First-principles data

Compound, Symmetry, Case, Functional, Remark, Result, lab value
melilite-type La₂Be₂GeO₇ (201) surface, -, -, r2SCAN meta-GGA, -, E_vac − E_VBM 5.85 eV, -
LaBiTe (001) surface, "P4/nmm, tetragonal", -, r2SCAN meta-GGA, "on (001), O next to La, H to Te", r2SCAN activation energy for H₂O dissociation from the gas phase 0.61 eV; activation barrier Ea for H₂O(ads) dissociation calculated with the r2SCAN functional 1.40 eV; transition-state (TS) energy for H₂O splitting at the r2SCAN level 0.614 eV; r2SCAN energy of H₂O fragments coadsorbed on neighboring sites 0.39 eV, -
full-Heusler Ni₂TiSn (110) surface, -, spin polarization neglected, DFT (PBEsol), -, surface energy σ 1.67 J m⁻², -
Cu₅Si₂S₇, "Cc, monoclinic", -, r2SCAN meta-GGA, -, density ρ 4.07 g/cc; ΔE vs. competing phases 8 meV atom⁻¹; cohesive energy (E_coh) 4.08 eV per atom; total density of states (TDOS) at EF 0.53 per eV per atom, Cu5Si2S7 (monoclinic): density 4.1 g/cm³
Nb₃GaC, "Cmcm, orthorhombic", -, r2SCAN meta-GGA, -, V/N 14.9 Å³/atom, -
Tl₂B₂Se₇, "C2/c, monoclinic", -, r2SCAN meta-GGA, -, net magnetization 0.00 μB/atom, -
TmNiIn₄ (112) surface, "Cmcm, orthorhombic", -, RPBE, -, RPBE-calculated hydrogen adsorption energy ΔE_H* -0.42 eV, -
ordered AgGaTe₀.₅S₁.₅, "C2, monoclinic", -, "an optimally tuned hybrid (PBE-based, with a spin-orbit correction)", -, computed band gap indirectness (E_dir − Eg) from the optimally tuned hybrid 0.00 eV, -
MgCdZn2S4, Pc, -, r2SCAN+rVV10, -, formation energy -1.09 eV per atom, -
CaTi2O4, Cmcm, (130) surface, DFT (PBEsol), -, surface energy σ 1.03 J m⁻², -
Ba₂InO₃F, "P4/nmm, tetragonal", -, r2SCAN meta-GGA, -, shear modulus 38 GPa; Young modulus 100 GPa, -
CuMo₂O₇, "P2/c, monoclinic", -, r2SCAN meta-GGA, -, bulk elastic modulus 34 GPa, -
4H-SnS2, P63mc, Rh on Sn's site, "the study of a defect (r2SCAN+rVV10, along one configuration coordinate)", -, full width at half maximum of the defect emission at room temperature 0.30 eV; total Huang-Rhys (HR) factor of the defect centre 10.1, -
LaIrIn₂, "Cmcm, orthorhombic", neutral In vacancy defect, r2SCAN meta-GGA, -, change in net magnetic moment per vacancy 0.00 Bohr magnetons, -
Eu₂MnSi₂O₇ (101) surface, "P4̄2₁m, tetragonal", -, r2SCAN meta-GGA, -, "Ead (intact CH₄, r2SCAN) -0.22 eV", -
Cu2InGaS4, I-4, -, r2SCAN meta-GGA, -, formation energy -0.67 eV per atom, -
Ti₈ON₃, "C2/m, monoclinic", Zn interstitial defect, r2SCAN meta-GGA, with the framework broken, single-atom zinc binding energy in the host -2.51 eV, -
Cu3AsTe4, I-42m, -, r2SCAN meta-GGA, -, V/N 26.5 Å³/atom, -
Al₄TiO₈ (201̄) surface, "C2/m, monoclinic", -, r2SCAN meta-GGA, -, E_vac − E_VBM 8.39 eV, -
La₃Al₅O₁₂, "Ia3̄d, cubic", -, r2SCAN meta-GGA, -, net magnetization 0.00 μB/atom, -
beta-MoB2, R-3m, (10-14) surface, the study of adsorption in HSE06+D4 (starting from r2SCAN's structures), -, E_ads(H) from HSE06+D4 -1.07 eV, -
KIr₂O₆, "P3̄1m, trigonal", -, r2SCAN meta-GGA, the magnetic order is undecided, "maximum local magnetic moment 0.19 Bohr magnetons; μ_0M_s 0.00 T; magnitude of the spin polarisation P at the Fermi energy 0.00 %; lowest energy among non-FM spin configurations, referenced to FM -1 meV per magnetic atom", -
K₃Ag₃As₂, "R3̄m, rhombohedral", -, HSE06 hybrid DFT, -, computed bandgap 1.82 eV, -
Ba₂NiUO₆, "Fm3̄m, cubic", H interstitial defect, r2SCAN+U, -, single-atom hydrogen binding energy in the host -0.11 eV; lattice volume expansion due to a single hydrogen interstitial 7.5 Å³; net cell magnetic moment change ΔM for one added H atom 1 Bohr magnetons, -